According to ωB97X-D3(BJ), the exit-channel complex of the gas-phase TiF4 + Si2H6 → TiHF3 + SiH3SiH2F ligand exchange (multiplicity = 1) has a Ti-F distance (bond that the reaction breaks) of 2.30 Å, a Ti-F Mayer bond order (bond that the reaction breaks) of 0.18, a Si-H distance (bond that the reaction breaks) of 3.97 Å, a Si-H Mayer bond order (bond that the reaction breaks) of 0.00, a Ti-H distance (bond that the reaction forms) of 1.67 Å and a Ti-H Mayer bond order (bond that the reaction forms) of 0.97.
According to transition-state theory on HSE06-D3(BJ)//r2SCAN+rVV10, the etch step (*O)SiF3 + NH3(g) → *OH + SiF3(NH2)(g) (NH3 breaking the last Si-O back bond; once the site has reacted with 2 HF) on hydroxylated (101) face of α-cristobalite (SiO2) bearing 4.9 Q³ silanols per nm² (computational cell spanning 1.63 nm² in the surface plane) (remark: r2SCAN+rVV10 missed its lab check on barriers; a higher saddle may lie on the way; a lower path may exist) has a log10 of the rate of crossing the barrier in s⁻¹ (from the gas at 1 Torr, per free site, 250 °C) of -5.8, a log10 of the rate of crossing the barrier in s⁻¹ (from the gas at 1 Torr, per free site, 600 °C) of -2.8, a log10 of the rate constant of crossing the barrier in s⁻¹ (from the adsorbed state, 25 °C) of -12.3, a log10 of the rate constant of crossing the barrier in s⁻¹ (from the adsorbed state, 250 °C) of -1.3 and a log10 of the rate constant of crossing the barrier in s⁻¹ (from the adsorbed state, 600 °C) of 4.6.
According to scalar-relativistic LDA, the nitrogen–tellurium neutral-atom pair in isolation (spin-polarized (unrestricted), lowest state found) (remark: unlike r2SCAN's) has a net number of unpaired spins (0.4 Å apart) of 1 and a net number of unpaired spins (1 Å apart) of 1.
At the transition-state theory on r2SCAN+rVV10 level, the reaction O-H* + Mo(MeCp)(CO)2(NO) → O-Mo(CO)2(NO)* + MeCpH (Mo(MeCp)(CO)2(NO) = dicarbonyl(methylcyclopentadienyl)(nitrosyl)molybdenum) at a full inhibitor layer of aniline (bound by aniline + OH* → C6H6N* + H2O; 4.5 per nm²), less one molecule per cell, on amorphous Al2O3 with 7.2 OH/nm² (at a gas pressure of 10 Pa, in a 1.11 nm² simulation cell) (remark: not checked against measurements; from a constrained structure, not a true saddle; one patch of a glass that a learned potential made; the final products' energy is unknown; the slab has a lower form; with estimated vibrations) shows a log10 of the net rate per site in s⁻¹, ignoring competing reactions (150 °C) of -51.6, a log10 of the net rate per site in s⁻¹, ignoring competing reactions (250 °C) of -42.2 and a log10 of the net rate per site in s⁻¹, ignoring competing reactions (350 °C) of -35.7.
At the optB88-vdW//rev-vdW-DF2 level, the dissociation step Ni(CO)4(ad) → Ni(CO)3(ad) + CO(ad) on Al/Ni-terminated NiAl(110) precovered with 22.4 × 10¹⁴ Ni atoms/cm² (0.94 nm² of surface per periodic cell) (remark: the same calculation in rev-vdW-DF2 missed its lab check on clean surfaces' barriers) shows an energy of the transition state relative to the gas-phase reactant of -2.27 eV.
At the PBE0-D3(BJ)/SMD//B3LYP-D4 level, the aqueous cleavage of the Ge-H bond of GeH(GeH3)2-H (a cluster model of germanium) by water (helped by ethylenediamine) (associative pathway, 3 additional explicit waters, etchant concentration 1 mol/L) (remark: this method missed its lab check) shows a Gibbs energy of the reactant complex relative to the separated reactants (25 °C) of 19.4 kJ/mol, a Gibbs energy of the first transition state relative to the separated reactants (Ge-O forms, 25 °C) of 129.5 kJ/mol, a Gibbs energy of the first intermediate relative to the separated reactants (adduct, 25 °C) of 124.7 kJ/mol, a Gibbs energy of the second intermediate relative to the separated reactants (with the bond broken and a new group on the center, 25 °C) of 129.1 kJ/mol and a Gibbs energy of the product complex relative to the separated reactants (25 °C) of 29.3 kJ/mol.
According to a mean-field microkinetic model on rev-vdW-DF2 (worse than guessing on published processes), Rh thermal ALD on Rh(111) with RhCl3 as the precursor and CH3OH as the co-reactant (doses: 10 Pa for 2 s then 100 Pa for 10 s, with 5 s purges) (remark: this model missed its lab check; by-products leave only because the model's crowding weakens their binding; unlimited, CVD-like growth from an endless supply of gas; growth may be false, as a reactant would probably just condense) has a net Rh growth per cycle (300 °C) of 3.1 atoms/nm² and a net Rh growth per cycle (400 °C) of 84 atoms/nm².
According to r2SCAN, the point defect Cu_{Si} in zinc-blende SiGe (space group F-43m) (atomically ordered alloy, global-minimum geometry for each charge state q) (remark: the spin is unsure; not checked against measurements) has a transition level above valence band (-1/-2) of 0.56 eV, a pressure coefficient of the transition level's height above the valence band (-1/-2) of 8 meV/GPa and a pressure coefficient of the transition level's depth below the conduction band (-1/-2) of -25 meV/GPa.
According to r2SCAN+rVV10, a short-circuited Al(111)/wurtzite Al0.67Sc0.33N(0001)/Al(111) capacitor (8 cation planes thick, ordered alloy with zigzag chains of the rarer cation, fcc Al strained to fit the film, abrupt single-domain model, with 2/3 N added for each outermost cation at its top interface, polarized toward the top interface, planes counted from the interface that the polarization points away from) (remark: not checked against measurements; an electrode reconstructed) has a mean cation Bader charge in cation plane 1 of 2.22 e, a mean cation Bader charge in cation plane 2 of 2.23 e, a mean cation Bader charge in cation plane 3 of 2.22 e, a mean cation Bader charge in cation plane 4 of 2.23 e, a mean cation Bader charge in cation plane 5 of 2.23 e and a mean cation Bader charge in cation plane 6 of 2.23 e.
At the rev-vdW-DF2 level, Ru(dmbd) adsorbed on Ru(0001) (dmbd: 2,3-dimethylbutadiene) (remark: this method missed its lab check) shows a formation energy (against Ru(s), CH4(g) and H2(g)) of 4.76 eV.
At the ωB97M-V//r2SCAN+rVV10 level, the reaction Ni* + 2 F* + Hhfac(g) → Ni vacancy + NiF(hfac)(g) + HF(g) at a top Ni atom (originally bonded to 5 F) on NiF2 surface with (110) orientation (simulation cell with a 1.20 nm² cross-section parallel to the surface) (remark: r2SCAN+rVV10 missed its lab check on which materials etch) shows an overall reaction energy per atom removed of 4.85 eV.
According to r2SCAN+rVV10, β-Ga2O3(010) prehydroxylated to 5.8 terminal and 5.8 bridging OH per nm² and then modified by exchanging 5.8 OH per nm² for Cl (simulation cell with a 1.37 nm² cross-section parallel to the surface) has a highest occupied level of the slab's upper half (relative to vacuum) of -7.95 eV and a lowest unoccupied level of the slab's upper half (relative to vacuum) of -4.76 eV.